Computed values

## PtBr2I2 in No. 12, substitutional Se impurity at the Br site (SeBr), 1 out of 10
DFT (LDA) results
remark: doubtful: it includes the strain energy of another functional's geometry
ΔE_sub: 1.79 eV

## ScPbIO6 in P312, (11-20) surface, 10.7 Å film
hybrid DFT (HSE06) results
calculated bandgap energy: 3.50 eV